Computed values

Q: What does PBEsol give for Al3CuGd in I4mm?
A: The volume per atom is 18 Å3/atom.

Task: estimate the MACE-MPA-0 (machine-learned potential) result for ScB5N6 in P3m1.
Answer: volume per atom 7 Å3/atom